Relaxed structures from a DFT study of Sn on Ga's site at the As core of the perfect 60° dislocation in GaAs (F-43m)

They can include metastable forms and reference structures, such as a clean host or a free molecule. Learned potentials proposed many of the starting structures, and made any amorphous part.

The defect in the dipole's cell (As288Ga287Sn, charge +1), relaxed in r2SCAN:
576
Lattice="18.9511 -19.7375 -0.8986 22.6495 19.7375 0.508 0 0 16.0337" pbc="T T T"
As 24.826 -0.432 -0.229
As 23.018 -3.707 0.012
Ga 18.342 -2.885 -0.002
Ga 25.323 -2.868 0.014
Ga 23.181 -6.17 0.141
As 16.108 -3.761 0.085
As 20.642 -16.859 0.211
Ga 23.014 -16.019 0.207
As 23.184 -13.554 0.236
As 25.604 -10.269 0.23
Ga 20.927 -9.451 0.223
As 20.876 -6.991 0.163
As 27.958 -6.916 0.206
Ga 16.272 -6.202 0.224
As 30.339 -3.433 0.189
Ga 16.124 -16.034 0.269
As 16.276 -13.581 0.328
Ga 25.541 -12.756 0.251
Ga 18.579 -12.74 0.267
As 18.625 -10.285 0.268
Ga 27.947 -9.431 0.27
Ga 30.301 -5.988 0.272
Ga 14.07 -9.481 0.388
As 14.014 -7.058 0.392
Ga 11.646 -3.015 0.428
As 11.137 -0.63 0.39
As 11.787 -10.289 0.513
Ga 32.879 -2.736 0.495
Ga 9.478 -6.372 0.623
As 7.165 -7.05 0.726
As 9.474 -3.988 0.746
As 40.426 -0.436 0.665
As 33.504 -0.316 0.739
Ga 35.915 0.446 0.695
As 36.462 2.869 0.839
Ga 5.161 -2.875 0.875
Ga 1.195 0.442 1.049
Ga 32.141 3.971 1.009
Ga 34.447 7.043 0.962
As 5.676 -0.453 1.073
Ga 8.09 0.256 1.064
As 8.671 2.711 1.138
As 29.905 3.111 1.144
As 32.134 6.359 1.061
As 11.315 6.112 1.247
Ga 27.566 7.076 1.241
Ga 29.818 10.279 1.165
Sn 11.325 3.413 1.273
Ga 13.699 6.952 1.328
As 13.664 9.462 1.275
As 27.526 9.496 1.258
Ga 16.015 10.281 1.349
Ga 25.332 13.583 1.341
Ga 25.45 3.744 1.412
As 18.413 6.154 1.408
As 25.318 6.188 1.353
Ga 20.72 6.985 1.404
As 20.673 9.445 1.377
Ga 22.978 10.28 1.352
As 23.028 12.736 1.381
As 16.068 12.766 1.355
Ga 18.43 13.56 1.398
As 25.497 16.035 1.42
As 14.461 -0.555 1.542
As 16.269 2.83 1.464
As 23.215 2.861 1.504
Ga 18.573 3.69 1.491
As 18.623 16.023 1.459
Ga 20.997 16.864 1.467
As 21.368 -0.44 1.749
Ga 16.691 0.376 1.669
Ga 23.625 0.422 1.732
As 28.276 -0.357 1.773
As 19.524 -3.717 2.025
Ga 21.799 -2.881 1.986
As 26.606 -3.654 2.063
Ga 14.942 -2.946 2.073
Ga 28.951 -2.769 2.121
Ga 30.271 0.904 2.066
Ga 19.534 -16.021 2.224
Ga 22.035 -12.73 2.243
As 22.092 -10.266 2.23
Ga 24.419 -9.448 2.226
As 17.424 -7.016 2.229
As 24.389 -6.974 2.161
Ga 19.701 -6.172 2.16
Ga 26.715 -6.133 2.186
As 17.2 -16.882 2.26
As 19.709 -13.563 2.264
Ga 15.182 -12.729 2.347
As 29.116 -10.302 2.297
Ga 17.485 -9.461 2.277
As 31.478 -6.882 2.308
As 15.201 -10.294 2.376
Ga 12.872 -6.268 2.414
As 12.753 -3.853 2.406
Ga 10.641 -9.524 2.54
Ga 33.858 -6.119 2.455
As 34.017 -3.635 2.506
As 10.616 -7.125 2.599
Ga 36.454 -2.861 2.57
As 36.971 -0.43 2.687
Ga 39.353 0.422 2.679
Ga 6.075 -6.213 2.755
Ga 8.46 -3.108 2.795
Ga 32.573 0.732 2.787
As 6.157 -3.781 2.856
Ga 35.465 3.79 2.863
As 35.542 6.212 2.945
As 2.264 -0.416 3.049
As 33.174 3.087 2.982
As 9.045 -0.738 3.099
Ga 4.637 0.432 3.085
As 5.182 2.864 3.113
Ga 30.999 7.115 3.089
As 30.967 9.516 3.147
Ga 7.608 3.638 3.187
Ga 28.764 3.905 3.166
As 7.749 6.122 3.164
As 28.721 6.311 3.228
Ga 10.117 6.917 3.268
As 24.116 9.456 3.348
Ga 12.491 10.328 3.263
Ga 26.397 10.304 3.279
As 26.427 12.74 3.329
As 12.733 2.664 3.425
As 26.601 2.914 3.423
Ga 15.047 3.655 3.433
As 14.89 6.133 3.362
As 21.888 6.161 3.413
Ga 17.224 6.975 3.4
Ga 24.167 7.007 3.362
As 17.185 9.449 3.363
Ga 19.517 10.267 3.381
As 19.574 12.731 3.399
Ga 21.904 13.564 3.395
Ga 24.431 16.886 3.442
Ga 13.176 0.162 3.453
As 19.773 2.858 3.522
Ga 22.048 3.705 3.493
As 22.096 16.023 3.461
As 17.908 -0.448 3.721
Ga 20.168 0.411 3.713
Ga 27.047 0.499 3.724
As 24.826 -0.432 3.78
As 23.018 -3.707 4.021
Ga 18.343 -2.885 4.008
Ga 25.324 -2.868 4.023
Ga 23.181 -6.17 4.15
As 16.107 -3.759 4.096
As 20.638 -16.859 4.222
Ga 23.01 -16.021 4.226
As 23.185 -13.555 4.247
As 25.605 -10.268 4.24
Ga 20.926 -9.451 4.232
As 20.876 -6.991 4.172
As 27.958 -6.913 4.216
Ga 16.271 -6.2 4.233
As 30.339 -3.433 4.197
Ga 16.123 -16.034 4.278
As 16.276 -13.58 4.336
Ga 25.544 -12.756 4.268
Ga 18.579 -12.74 4.276
As 18.624 -10.285 4.276
Ga 27.948 -9.428 4.285
Ga 30.301 -5.987 4.282
Ga 14.071 -9.482 4.396
As 14.014 -7.059 4.401
Ga 11.644 -3.028 4.433
As 11.135 -0.649 4.399
As 11.787 -10.289 4.521
Ga 32.879 -2.736 4.503
Ga 9.476 -6.378 4.632
As 7.163 -7.053 4.735
As 40.425 -0.436 4.674
As 33.503 -0.316 4.747
Ga 35.914 0.446 4.703
As 9.471 -3.995 4.756
As 36.462 2.869 4.847
Ga 5.168 -2.863 4.886
Ga 32.141 3.971 5.017
Ga 34.446 7.043 4.97
As 5.705 -0.444 5.084
Ga 8.126 0.319 5.08
Ga 1.193 0.442 5.06
As 32.134 6.359 5.07
As 8.815 2.738 5.156
As 29.905 3.111 5.153
Ga 27.566 7.075 5.25
Ga 29.817 10.277 5.174
Ga 11.334 3.466 5.321
As 11.317 6.011 5.265
Ga 13.658 6.933 5.343
As 13.66 9.45 5.286
As 27.525 9.494 5.267
Ga 25.334 13.586 5.35
Ga 25.45 3.743 5.421
As 18.413 6.155 5.419
As 25.317 6.188 5.362
Ga 20.72 6.985 5.413
As 20.674 9.446 5.386
Ga 16.008 10.276 5.359
Ga 22.979 10.282 5.36
As 23.03 12.738 5.39
As 16.066 12.763 5.364
Ga 18.428 13.559 5.407
As 25.502 16.039 5.429
As 16.268 2.835 5.484
As 23.215 2.861 5.513
Ga 18.572 3.691 5.504
As 18.622 16.022 5.468
Ga 20.996 16.864 5.476
As 14.461 -0.553 5.571
Ga 16.69 0.383 5.678
Ga 23.624 0.422 5.741
As 21.368 -0.44 5.759
As 28.277 -0.356 5.781
As 19.524 -3.717 6.034
Ga 21.799 -2.881 5.995
As 26.606 -3.653 6.071
Ga 14.94 -2.945 6.086
Ga 28.951 -2.768 6.129
Ga 30.271 0.905 6.075
Ga 19.532 -16.021 6.234
As 22.092 -10.266 6.238
Ga 24.419 -9.448 6.234
As 17.424 -7.015 6.238
As 24.389 -6.973 6.17
Ga 19.7 -6.172 6.168
Ga 26.715 -6.132 6.195
As 17.198 -16.882 6.27
As 19.708 -13.563 6.272
Ga 22.034 -12.73 6.252
As 29.118 -10.312 6.302
Ga 17.484 -9.461 6.286
As 31.478 -6.883 6.316
Ga 15.182 -12.729 6.355
As 15.201 -10.295 6.385
Ga 12.872 -6.27 6.423
As 12.753 -3.855 6.414
Ga 10.642 -9.524 6.549
Ga 33.856 -6.119 6.463
As 34.016 -3.635 6.514
As 10.616 -7.126 6.609
Ga 36.453 -2.861 6.579
As 36.97 -0.43 6.696
Ga 39.351 0.422 6.688
Ga 6.075 -6.212 6.764
Ga 8.46 -3.102 6.802
Ga 32.573 0.732 6.796
As 6.158 -3.779 6.865
Ga 35.465 3.79 6.871
As 33.174 3.087 6.99
As 35.541 6.212 6.953
As 9.045 -0.732 7.106
As 2.27 -0.416 7.056
Ga 4.645 0.435 7.087
As 5.2 2.864 7.117
Ga 30.999 7.115 7.098
Ga 7.642 3.625 7.154
Ga 28.764 3.905 7.174
As 7.757 6.116 7.171
As 28.721 6.311 7.236
Ga 10.132 6.9 7.248
As 30.967 9.516 7.156
As 12.671 2.706 7.328
Ga 12.488 10.326 7.269
Ga 26.397 10.305 7.287
As 26.427 12.74 7.337
Ga 13.145 0.229 7.441
As 26.601 2.914 7.431
Ga 14.993 3.644 7.437
As 14.883 6.127 7.366
As 21.887 6.161 7.422
Ga 17.214 6.971 7.408
Ga 24.167 7.008 7.37
As 17.183 9.447 7.371
As 24.116 9.456 7.357
Ga 19.514 10.266 7.39
As 19.574 12.731 7.407
Ga 21.904 13.564 7.404
Ga 24.432 16.888 7.449
As 19.773 2.859 7.533
Ga 22.048 3.706 7.502
As 22.098 16.023 7.469
As 17.905 -0.446 7.731
Ga 20.165 0.411 7.722
Ga 27.047 0.499 7.733
As 24.826 -0.431 7.788
As 23.018 -3.706 8.029
Ga 18.341 -2.882 8.016
Ga 25.323 -2.867 8.031
As 16.107 -3.758 8.107
As 20.643 -16.86 8.227
Ga 23.019 -16.023 8.223
As 25.606 -10.27 8.247
Ga 20.926 -9.451 8.24
As 20.876 -6.991 8.18
As 27.959 -6.916 8.222
Ga 16.271 -6.2 8.242
Ga 23.181 -6.169 8.158
As 30.339 -3.433 8.205
Ga 16.122 -16.034 8.287
As 16.275 -13.58 8.345
As 23.187 -13.557 8.253
Ga 25.547 -12.759 8.267
Ga 18.578 -12.74 8.283
As 18.624 -10.285 8.284
Ga 27.95 -9.432 8.286
Ga 30.301 -5.987 8.289
Ga 14.071 -9.481 8.405
As 14.014 -7.059 8.41
Ga 11.646 -3.021 8.438
As 11.136 -0.646 8.402
As 11.788 -10.29 8.53
Ga 32.879 -2.736 8.511
Ga 9.476 -6.374 8.64
As 7.164 -7.051 8.743
As 40.426 -0.436 8.682
Ga 35.914 0.447 8.712
As 9.473 -3.99 8.763
As 33.503 -0.316 8.756
Ga 5.169 -2.86 8.894
As 36.461 2.869 8.856
Ga 32.141 3.97 9.026
Ga 34.447 7.042 8.979
As 5.707 -0.442 9.091
Ga 8.129 0.328 9.086
Ga 1.196 0.442 9.065
As 32.134 6.358 9.078
As 8.819 2.742 9.154
As 29.905 3.111 9.161
Ga 29.817 10.278 9.182
Ga 11.349 3.458 9.28
As 11.315 6.007 9.265
Ga 13.652 6.931 9.343
Ga 27.566 7.075 9.258
As 13.659 9.449 9.292
As 27.525 9.495 9.275
Ga 25.451 3.744 9.429
As 18.41 6.154 9.425
As 25.318 6.188 9.37
Ga 20.717 6.984 9.421
As 20.673 9.445 9.394
Ga 16.006 10.275 9.366
Ga 22.978 10.281 9.369
As 23.029 12.738 9.398
As 16.066 12.762 9.372
Ga 18.427 13.559 9.414
Ga 25.333 13.587 9.358
As 25.503 16.039 9.438
As 16.257 2.836 9.479
As 23.216 2.861 9.521
Ga 18.561 3.689 9.509
As 18.623 16.022 9.476
Ga 20.997 16.864 9.484
As 14.449 -0.546 9.559
Ga 16.678 0.386 9.685
Ga 23.624 0.422 9.749
As 21.368 -0.44 9.767
As 28.276 -0.357 9.789
As 19.524 -3.717 10.042
Ga 21.799 -2.881 10.003
As 26.606 -3.653 10.079
Ga 14.935 -2.935 10.09
Ga 28.951 -2.768 10.137
Ga 30.271 0.905 10.083
Ga 19.533 -16.021 10.238
As 22.092 -10.266 10.245
Ga 24.419 -9.448 10.239
As 17.424 -7.017 10.245
As 24.389 -6.973 10.177
Ga 19.701 -6.172 10.176
Ga 26.715 -6.132 10.201
As 17.199 -16.882 10.277
As 19.708 -13.563 10.279
Ga 22.035 -12.73 10.256
As 29.118 -10.311 10.308
Ga 17.485 -9.462 10.294
As 31.478 -6.883 10.324
Ga 15.182 -12.728 10.364
As 15.2 -10.294 10.395
Ga 12.873 -6.267 10.432
As 12.752 -3.853 10.421
Ga 33.856 -6.119 10.471
As 34.016 -3.635 10.522
Ga 10.642 -9.524 10.557
As 10.617 -7.125 10.616
Ga 36.453 -2.861 10.586
As 36.97 -0.431 10.704
Ga 39.352 0.422 10.694
Ga 6.076 -6.211 10.771
Ga 8.461 -3.1 10.808
Ga 32.572 0.732 10.804
As 6.159 -3.779 10.872
Ga 35.464 3.79 10.881
As 33.174 3.087 10.999
As 35.541 6.212 10.962
As 9.048 -0.73 11.111
As 2.268 -0.416 11.063
Ga 4.643 0.435 11.09
As 5.199 2.863 11.122
Ga 7.64 3.626 11.142
Ga 30.999 7.115 11.106
Ga 28.765 3.905 11.183
As 7.756 6.116 11.175
As 28.721 6.311 11.245
Ga 10.131 6.901 11.239
As 30.967 9.516 11.164
As 12.67 2.705 11.308
Ga 12.488 10.326 11.273
Ga 26.397 10.305 11.296
As 26.427 12.74 11.345
Ga 13.14 0.228 11.434
As 26.601 2.914 11.44
Ga 14.992 3.643 11.436
As 14.882 6.126 11.369
As 21.887 6.161 11.429
Ga 17.213 6.971 11.414
Ga 24.166 7.008 11.378
As 17.183 9.446 11.378
As 24.116 9.456 11.365
Ga 19.514 10.266 11.398
As 19.574 12.73 11.416
Ga 21.903 13.564 11.412
As 19.773 2.858 11.535
Ga 22.047 3.705 11.509
As 22.097 16.022 11.477
Ga 24.432 16.887 11.457
As 17.904 -0.447 11.734
Ga 20.164 0.411 11.729
Ga 27.047 0.499 11.741
As 24.826 -0.432 11.796
As 23.018 -3.707 12.037
Ga 18.341 -2.883 12.023
Ga 25.323 -2.868 12.039
As 16.107 -3.761 12.108
As 20.639 -16.86 12.234
Ga 23.011 -16.021 12.223
Ga 20.926 -9.451 12.247
As 20.876 -6.991 12.188
As 27.958 -6.913 12.23
Ga 16.271 -6.201 12.249
Ga 23.181 -6.17 12.166
As 30.339 -3.432 12.214
Ga 16.123 -16.034 12.295
As 23.184 -13.556 12.259
Ga 25.543 -12.756 12.266
Ga 18.579 -12.74 12.291
As 18.625 -10.286 12.293
As 25.604 -10.268 12.253
Ga 27.947 -9.428 12.287
Ga 30.301 -5.987 12.296
As 16.276 -13.581 12.353
Ga 14.07 -9.479 12.414
As 14.013 -7.056 12.42
Ga 11.647 -3.019 12.445
As 11.136 -0.644 12.411
As 11.787 -10.289 12.538
Ga 32.879 -2.736 12.52
Ga 9.477 -6.376 12.647
As 40.425 -0.436 12.69
Ga 35.915 0.447 12.72
As 7.164 -7.051 12.751
As 9.475 -3.992 12.768
As 33.504 -0.316 12.764
Ga 5.169 -2.863 12.901
As 36.462 2.869 12.864
Ga 32.141 3.971 13.035
Ga 34.447 7.043 12.988
As 5.704 -0.444 13.096
Ga 8.123 0.323 13.089
Ga 1.193 0.441 13.071
As 32.134 6.359 13.087
As 8.812 2.741 13.151
As 29.905 3.111 13.17
Ga 11.33 3.469 13.236
Ga 29.817 10.278 13.19
As 11.316 6.013 13.264
Ga 13.657 6.933 13.345
Ga 27.566 7.075 13.266
As 13.66 9.45 13.298
As 27.525 9.495 13.283
Ga 25.45 3.743 13.438
As 18.412 6.153 13.431
As 25.317 6.188 13.378
Ga 20.719 6.985 13.428
As 20.673 9.445 13.401
Ga 16.008 10.276 13.373
Ga 22.979 10.281 13.377
As 23.03 12.738 13.406
As 16.066 12.762 13.379
Ga 18.428 13.558 13.422
Ga 25.334 13.587 13.366
As 25.503 16.039 13.445
As 14.46 -0.56 13.549
As 16.267 2.831 13.476
As 23.215 2.861 13.529
Ga 18.57 3.689 13.513
As 18.622 16.022 13.484
Ga 20.996 16.864 13.491
Ga 16.685 0.38 13.692
As 21.368 -0.441 13.774
As 28.277 -0.357 13.798
Ga 23.624 0.422 13.757
As 19.524 -3.717 14.049
Ga 21.799 -2.881 14.011
As 26.606 -3.654 14.088
Ga 14.941 -2.946 14.095
Ga 28.951 -2.769 14.146
Ga 30.272 0.905 14.092
Ga 19.534 -16.021 14.248
Ga 24.419 -9.448 14.248
As 24.389 -6.974 14.186
Ga 19.701 -6.172 14.184
Ga 26.715 -6.133 14.21
As 17.2 -16.882 14.286
As 19.709 -13.563 14.288
Ga 22.035 -12.73 14.264
As 22.092 -10.266 14.254
As 29.116 -10.3 14.314
Ga 17.485 -9.462 14.302
As 17.424 -7.016 14.253
As 31.478 -6.882 14.332
Ga 15.182 -12.729 14.372
As 15.201 -10.294 14.402
Ga 12.871 -6.263 14.442
As 12.75 -3.847 14.432
Ga 33.858 -6.118 14.479
As 34.016 -3.635 14.531
Ga 10.642 -9.523 14.566
As 10.616 -7.124 14.625
Ga 36.454 -2.861 14.595
As 36.971 -0.43 14.713
Ga 39.352 0.422 14.703
Ga 6.076 -6.212 14.779
Ga 8.465 -3.106 14.813
Ga 32.573 0.732 14.813
As 6.161 -3.779 14.88
Ga 35.465 3.79 14.889
As 33.174 3.087 15.007
As 35.542 6.212 14.97
As 9.055 -0.734 15.112
As 2.263 -0.416 15.071
Ga 4.637 0.431 15.092
As 5.183 2.863 15.128
Ga 7.609 3.639 15.113
Ga 30.999 7.115 15.115
As 12.735 2.665 15.218
Ga 28.764 3.905 15.191
As 7.747 6.123 15.182
Ga 10.115 6.919 15.219
As 30.967 9.517 15.172
As 28.721 6.312 15.253
Ga 12.491 10.328 15.278
Ga 26.397 10.304 15.304
Ga 13.165 0.173 15.441
As 26.601 2.914 15.448
Ga 15.043 3.651 15.446
As 14.889 6.129 15.374
As 21.887 6.16 15.437
Ga 17.222 6.973 15.422
Ga 24.167 7.007 15.387
As 17.185 9.448 15.387
As 24.116 9.456 15.373
Ga 19.516 10.266 15.406
As 19.574 12.731 15.424
As 26.427 12.74 15.353
Ga 21.904 13.564 15.42
As 19.773 2.857 15.544
Ga 22.047 3.705 15.517
As 22.096 16.022 15.485
Ga 24.43 16.886 15.464
As 17.907 -0.449 15.743
Ga 20.167 0.41 15.737
Ga 27.047 0.499 15.749
